Computed values

Compound & Space group & System & Theory & Result \\
\hline
MgZn3Cd6S2Te8 & P1 & - & HSE06 & computed smallest direct gap 1.579 eV \\
tetragonal K2NaLaF6 & #87 & (001) in-plane biaxial strain of -1.5% & HSE06 & computed smallest direct gap 8.386 eV; harmonic average of the effective mass of holes over crystal directions 3.712 m_e \\
Rb2ZnS2 & Ibam & - & HSE06 & computed smallest direct gap 3.676 eV \\
rhombohedral Mg7Se6Te & #160 & - & HSE06 & computed smallest direct gap 2.344 eV \\
trigonal Hg3Be5S7Se & #156 & (10-10) in-plane biaxial strain of +2.4% & r2SCAN & computed smallest direct gap 0.352 eV \\
orthorhombic F (fluorine) & #64 & at a pressure of 4 GPa & HSE06+D3 & computed smallest direct gap 6.283 eV \\
triclinic Ca4Cu4TeSSe4 & #2 & - & TM & computed smallest direct gap 1.035 eV \\
hexagonal BaAgP & #194 & - & HSE06 & computed smallest direct gap 1.319 eV \\
rhombohedral C3H12AlN & #160 & same cell size and shape as C3H12GaN & RS-DDH & computed smallest direct gap 8.752 eV \\
rhombohedral W2S3Se & #160 & - & HSE06+D3(BJ) & computed smallest direct gap 1.466 eV \\
tetragonal Au2InGaS4 & #121 & - & HSE06 & computed smallest direct gap 0.490 eV \\
stannite-type Cu2CdSnTe4 & - & +2.4% biaxial strain in (110), no Poisson relaxation & HSE06 & computed smallest direct gap 0.467 eV \\
orthorhombic HfGe7N8O4 & #44 & - & DD-PBE0 & computed smallest direct gap 1.648 eV \\
trigonal Pb3STe2 & #164 & - & optB88-vdW & computed smallest direct gap 0.853 eV \\
monoclinic C28H10F8S4 & #14 & - & PBE0-1/3 & computed smallest direct gap 3.519 eV \\
monoclinic C8H6N2S6 & #14 & at a pressure of 0.5 GPa & HSE06+D3(BJ) & computed smallest direct gap 1.297 eV; harmonic average of the effective mass of holes over crystal directions 0.973 m_e \\